DFT results

compound & system & method & ionization potential (IP) [eV] \\
\hline
CdP$_2$S$_6$Zn & two-dimensional (2D) nanosheet & HSE & 6.90 \\
HfS$_4$Sn & two-dimensional (2D) nanosheet & DFT-LDA & 6.75 \\